DFT results

| Compound | System | Theory | Remark | Shortest bond length Rh-Rh [Å] | Longest bond length Rh-Rh [Å] | Bond length Rh-F (to the adsorbate) [Å] |
|---|---|---|---|---|---|---|
| clean (111) surface of rhodium | surface Rh atom (bonded to 9 Rh, and to F of the adsorbate; level with the adsorbate-free surface's top heavy atom; one of 6 alike) beside the adsorbed product of the step WF5* → WF4* + F* (earlier: WF6 dissociates at its bond to F), coverage 1.01 per nm² | r2SCAN+rVV10 | the product may have lower forms | 2.60 | 2.73 | 2.24 |